Simulation summary

Formula & Space group & Case & Method & Remark & Result \\
\hline
AgBC4P2N2 & Cmm2 & - & PBEsol+D3(BJ) & doubtful: it includes the strain energy of another functional's geometry & formation energy per atom 0.8 eV atom⁻¹ \\
Y2VAsO8 & I-4 & - & vdW-DF3-opt2 & doubtful & hole effective mass (harmonic mean over directions) 2.364 m0 \\
TiSi3C4 & P3m1 & Ta substituting for Ti (site 2 of 2), 12.5% Ta & r2SCAN meta-GGA & - & net spin magnetisation per cell 1 μ_B; maximum local spin moment 0.112 μ_B \\
Au3SnSb2(100) surface & I4/mmm & 8.0 Å slab & r2SCAN meta-GGA & - & WF 4.6 eV \\
MgSc2O(11-20) surface & R3m & 9.6 Å slab & optB86b-vdW & - & D(E) averaged from about 0.2 eV below to about 0.2 eV above EF 0.971 states/eV per atom \\
HfZrCTe & P63mc & neutral C_i, 32-site supercell, all Δμ = 0 relative to the elemental phases & PET-OMat-S (machine-learned potential) & - & formation enthalpy 1.7 eV \\
Pt5Cu(100) surface & C2/m & 11.6 Å slab & HSE06 hybrid DFT & - & calculated E_gap 0.0 eV \\
Te3As4 & C2/m & neutral V_As (site 3 of 4), 42-atom supercell & HSE06+D3(BJ) & - & D(E) averaged from about 0.4 eV below to about 0.4 eV above EF 0.218 states/eV per atom \\